crystal  symmetry  case  theory  remark  result
Pt(CH$_2$CHCH) adsorbed on the Pt(111) surface  -  -  r²SCAN+rVV10//rev-vdW-DF2  the same calculation in rev-vdW-DF2 missed its lab check  formation energy (against Pt(s), CH4(g) and H2(g)) 3.25 eV
reaction Ti(NH3)CpCl3* → TiCpCl3* + NH3* on N/Ti-terminated TiN(100)  -  -  optB88-vdW//rev-vdW-DF2  this method puts whole depositions too far uphill  reaction energy (each species adsorbed separately) 0.06 eV
Ti-substituted Pca2₁ Hf$_{0.5}$Zr$_{0.5}$O$_2$, 6.25% of cation sites  -  (111) film at +3% biaxial strain, one quasi-random Hf15Zr15Ti2O64 cell, uniform polarization reversal with the polar and spacer layers swapping roles  r²SCAN+rVV10  not checked against measurements  energy of the reversed state relative to the start, with the dopants left in place 0.4 meV per formula unit; spontaneous polarization (half the charge switched along c) 37.6 μC/cm²; spontaneous polarization (normal to the film) 21.3 μC/cm²
zinc-blende InSb  F-43m  interstitial Cl  DD-RSH-CAM  -  distance from the Cl atom to its nearest neighbour, In (charge +1) 2.50 Å
CCHCHCHCC(ads) → CHCHCHC(ads) + C2(ads) on RuAl(100) with Al termination  -  -  r²SCAN+rVV10//rev-vdW-DF2  the same calculation in rev-vdW-DF2 missed its lab check  activation barrier from the adsorbed reactant 0.83 eV
the gas-phase reaction SnF2Cl2 → SnF2Cl + Cl  -  -  a collision-limit estimate on ωB97M(2)//PBE0-D3(BJ)  not checked against measurements  log10 of an upper bound on the high-pressure rate constant in s⁻¹ (200 °C) -21.6; log10 of an upper bound on the high-pressure rate constant in s⁻¹ (300 °C) -14.8; log10 of an upper bound on the high-pressure rate constant in s⁻¹ (400 °C) -10.0
gas-phase reaction e + GeH(OH)$_2$ → OH⁺ + GeH(OH) + 2e  -  -  ωB97M-V//ωB97X-D3(BJ)  not checked against measurements  thermochemical threshold energy at 0 K 15.65 eV
NiCl2(10-14)  -  reaction Ni* + 2 Cl* + CH3OH(g) → Ni vacancy + NiCl(OCH3)(g) + HCl(g) at a top Ni atom (originally bonded to 5 Cl), 1.44 nm² cell  ωB97M-V//r²SCAN+rVV10  r2SCAN+rVV10 missed its lab check on which materials etch  overall reaction energy per atom removed 4.19 eV
CaSi  Cmcm  0.2 at.% excess Si  RPBE + dilute-defect thermodynamics  the same calculation in r2SCAN missed its lab check on diffusion in compounds  effective activation energy at 300 °C of diffusion by the Ca vacancy, formation plus migration (along b) 1.40 eV
hydroxyl-covered (0001) face of alpha-Al$_2$O$_3$ bearing 15.3 bridged OH groups per square nanometre  -  In atom (in C2H6In; bonded to 2 C, and to 2 O of the surface) of the adsorbed product of the step O-H* + InMe3 → O-InMe2* + CH4, coverage 0.73 per nm²  r²SCAN on r²SCAN+rVV10 geometries  the product may have lower forms  Bader charge of In (ground state) 1.48 e; Bader charge of In (with the core hole, counting its charge) 1.87 e; adsorbate's gain of Bader electrons with the core hole (which overstates the charge transfer) 0.23
amorphous SiO2 with 4.1 OH per nm²  -  band of the rock of CH2 bonded to C and N (mixed with the rock of CH3 bonded to C; rock of CH3 bonded to N; the higher in wavenumber of 2 such; one mode per cell) at the reacting site after the step O-H* + Hf(NEtMe)4 → O-Hf(NEtMe)3* + HNEtMe, 1.5 nm² cell  r²SCAN+rVV10  such values missed their lab check in r2SCAN+rVV10; one small patch, and a learned potential made the glass; the product may have lower forms  harmonic wavenumber 1159 cm-1
anatase-phase TiO$_2$ in which 2 Sc and 1 W replace Ti atoms in a cell of 8 formula units  -  lowest arrangement found, stress-free, space group Cm  r²SCAN+rVV10  not checked against measurements  largest displacement of O from its ideal site 0.15 Å
the aqueous reaction H3PO4 + SiH3(NHSiH3) → SiH3(NH2) + P(O)(OH)2(OSiH3)  -  undissociated molecules at 1 mol/L in pure water, no explicit solvent  PBE0-D3(BJ)/SMD//B3LYP-D4  checked against only a few measurements  Gibbs energy of reaction at 25 °C -24.1 kJ/mol
perovskite-type AgNbO$_3$  -  stress-free, space group P21/c, pseudocubic axes a ≤ b ≤ c  PBEsol on r²SCAN+rVV10 geometries  this method missed its lab check  optical permittivity along a 7.37; optical permittivity along b 7.37; optical permittivity along c 7.02
bare tetragonal SrTiO3(001), SrO-ended  -  surface Sr atom (bonded to 8 O; 0.2 Å below the surface's top heavy atom; one of 8 alike)  r²SCAN ΔSCF on r²SCAN+rVV10 geometries  its lab check passed, but had no case like this; the real surface's full reconstruction is left out; its calibration, in a metal, may not carry over  core-level Sr 3d5/2 binding energy (from the vacuum level, calibrated to one measured line) 136.43 eV
otherwise H-passivated (110) surface of Si  -  band of the symmetric Si-H stretch of SiH3 bonded to Si (one mode per cell) at the reacting site after the step SiH3Cl(g) → SiH3* + Cl* (at two bonded surface atoms (bare Si and bare Si)), 1.3 nm² cell  r²SCAN+rVV10  the product may have lower forms  harmonic wavenumber 2200 cm-1; anharmonic wavenumber (Morse estimate) 2122 cm-1; harmonic wavenumber with D in place of H 1568 cm-1